Q: What does TASK give for V_O with added S near the a-HfO2/a-SiO2 interface (a-HfO2 side of interface 1, d = 0.3 Å) (remark: one site in one model; a metastable level in HSE06; the glass itself may hold the carrier; the same calculation in HSE06 missed its lab check)?
A: The trap energy ET − EV for the +1/0 transition, with respect to the a-HfO2 valence band is 0.13 eV.